At the hybrid DFT (HSE06) level, cubic SiS<sub>2</sub> (space group #227) shows a calculated band gap of 0.00 eV. According to GW (G₀W₀@PBEsol), rhombohedral Tl<sub>3</sub>AsSe<sub>3</sub> (space group #160) (under uniaxial strain of +2.25% in the [1-100] direction, other dimensions fixed) has a calculated band gap of 0.95 eV. Measurements on unstrained Tl3AsSe3 (R3m) find a band gap of 1.3 eV. At the DFT (PBEsol) level, tetragonal Pd<sub>12</sub>MnHf<sub>3</sub> (space group #123) shows a calculated band gap of 0.00 eV. According to DFT (PBEsol), In3Ag2Co2Sb3 (space group P3m1) (on the lattice of In3Cu2Co2Sb3) has a calculated band gap of 0.00 eV. At the hybrid DFT (HSE06) level, rhombohedral In<sub>4</sub>AgPt<sub>2</sub> (space group #166) shows a calculated band gap of 0.00 eV. According to DFT (r2SCAN), cubic CuCoP (space group #216) (using the CoCuAs cell parameters) has a calculated band gap of 0.00 eV. According to hybrid DFT (HSE06), tetragonal Pd<sub>2</sub>Pt<sub>2</sub>Ca<sub>2</sub>P<sub>3</sub> (space group #119) has a calculated band gap of 0.00 eV. At the DD-r2SCANH level, Cs4KCuO2Te (space group P4/mmm) shows a calculated band gap of 3.01 eV. According to hybrid DFT (HSE06), Ti2Ag (space group I4/mmm) (+0.75% uniaxial strain along [100]) has a calculated band gap of 0.00 eV. At the GW (G₀W₀@r2SCAN) level, orthorhombic Sc<sub>2</sub>O<sub>3</sub> (space group #61) (under biaxial strain of +3.6% in the (100) plane) shows a calculated band gap of 6.11 eV. Experimentally, unstrained Sc2O3 (bixbyite, Ia-3) has a band gap of 6.3 eV. At the DFT (PBEsol) level, rhombohedral W<sub>5</sub>Ta<sub>2</sub> (space group #166) shows a calculated band gap of 0.00 eV. According to DFT-LDA, orthorhombic PdPtFe<sub>2</sub> (space group #47) has a calculated band gap of 0.00 eV. According to optPBE-vdW, monoclinic GeMnSe<sub>4</sub> (space group #12) has a calculated band gap of 0.00 eV. According to hybrid DFT (HSE06), rhombohedral Zn<sub>3</sub>CdMg<sub>3</sub>O<sub>7</sub> (space group #160) has a calculated band gap of 2.09 eV. According to PBEsol+DMFT, rhombohedral FeCl<sub>2</sub>F<sub>6</sub> (space group #148) (pressurized to 6 GPa) has a calculated band gap of 0.00 eV. According to HLE17, monoclinic ZnBeSe<sub>2</sub> (space group #9) has a calculated band gap of 3.28 eV.